DFT results

Crystal, Space group, System, Method, Result
InSe, I4/mmm, "(110) biaxial strain, ε = -1%", PET-MAD-S 1.6 (machine-learned potential), mean atomic volume 24.5 Å3/atom
O, P42/mnm, -, SCAN0, theoretical bandgap 5.46 eV